DFT results

[r2SCAN meta-GGA] NaY7C4 [P-6m2], no spin: volume per atom = 23.5 Å^3/atom
[r2SCAN meta-GGA] lutetium oxyfluoride [#166]: volume per atom = 12.4 Å^3/atom
[r2SCAN meta-GGA] lithium palladium hydride Li2PdH2 [#139]: volume per atom = 9.8 Å^3/atom
[r2SCAN meta-GGA] Co18Au20Ge3 [P-3]: volume per atom = 14.6 Å^3/atom
[r²SCAN+rVV10] sodium molybdenum arsenide NaMoAs2 [#187]: volume per atom = 18.9 Å^3/atom
[r2SCAN meta-GGA] chromium vanadium oxide Cr2VO5 [#63]: volume per atom = 10.8 Å^3/atom
[r2SCAN meta-GGA] magnesium beryllium fluoride MgBe2F6 [#5]: volume per atom = 12.8 Å^3/atom
[r2SCAN meta-GGA] La2CuAlO6 [P21/c]: volume per atom = 11.2 Å^3/atom